First-principles data

TiVMo2O8 (titanium vanadium molybdenum oxide) in P-1; CHGNet 0.3.0 (machine-learned potential) (remark: doubtful: it relaxed to a cell whose proportions differ from the given one's by over 8%); bulk modulus 170 GPa
GePbSi2C3Sn in Cm; PET-OMAD-S (machine-learned potential); bulk modulus 122 GPa